Li8SnSiO8 [Amm2] by LDA -> conduction-band effective mass 0.67 mₑ
InSiP [R3m] by r2SCAN (remark: doubtful) -> conduction-band effective mass 0.19 mₑ
PtN₂ [Pa-3] by N12 -> conduction-band effective mass 0.64 mₑ
C2H6Cd [P21/c] by HSE06+D3(BJ) -> conduction-band effective mass 0.80 mₑ
InGaPAs [Pmm2], -0.8% biaxial strain in the (001) plane by PBEsol -> conduction-band effective mass 0.03 mₑ
ordered Sn₀.₆₂₅Ge₀.₃₇₅O [P4mm], +1.5% equibiaxial strain in (001) by r2SCAN -> conduction-band effective mass 0.26 mₑ
C₆H₈N₂O₂ [P2₁/c] by HSE06+D3(BJ) -> conduction-band effective mass 2.55 mₑ
BaHfAs₂O₈ [C2/m] by PBEsol (remark: doubtful: two programs disagree under PBEsol) -> conduction-band effective mass 0.50 mₑ
CaK₂Se₂ [P-3m1], biaxially strained by +1.6% in the (10-10) plane, cell otherwise fixed by r2SCAN -> conduction-band effective mass 0.28 mₑ
ordered Mg₀.₈Zn₀.₂Se₀.₂Te₀.₈ [Cm] by LDA -> conduction-band effective mass 0.15 mₑ
pyrochlore Sc₂Si₂O₇ by r2SCAN -> conduction-band effective mass 1.81 mₑ
Si6H22N2O6P2 [P21/c] by rVV10 (remark: doubtful) -> conduction-band effective mass 1.83 mₑ